Simulation summary

| crystal | space group | system | functional | change of the net moment by a vacancy [μB] |
|---|---|---|---|---|
| Ni2Co3O8 | C2/m | neutral O vacancy | DFT (r2SCAN) | 2.31 |